When SrVO3 (space group Cmcm) is calculated with r2SCAN+U, the depth of the other spin channel's band edge below the valence band maximum is 2.07 eV and the spin splitting between the conduction band edges is 0.09 eV.
We ran r2SCAN+U on Pb2UF8 (space group I4/mmm) and found that its depth of the other spin channel's band edge below the valence band maximum is 2.13 eV and its spin splitting between the conduction band edges is 1.12 eV.